Computed values

At the HSE06 level, CoCrGe in P6₃/mmc, hexagonal shows a D(E) averaged from about 0.2 eV below to about 0.2 eV above EF of 0.449 states/eV per atom, a spin polarisation near the Fermi level of -23.29 % and a largest single-site spin moment (m_max) of 3.356 Bohr magnetons.
According to r2SCAN, ZnCdMg₂O₄ in R3̄m, rhombohedral (at 15 GPa) has an isotropic average of the lattice thermal conductivity tensor at 300 K of 14.71 W/m-K, a phonon thermal conductivity κph in the plane normal to c at 300 K of 16.87 W/m-K, a lattice thermal conductivity in the c direction at 300 K of 10.37 W/m-K and a Tr(κL)/3 at 300 K with zero isotopic mass variance of 15.39 W/m-K.